Crystal  Symmetry  Functional  Result
Ca$_8$Nb$_7$SbO$_{24}$(O$_2$)$_4$  P1  r2SCAN  theoretical band gap 3.51 eV
Co4GeB  Pnma  r2SCAN  volume 10.3 Å³ per atom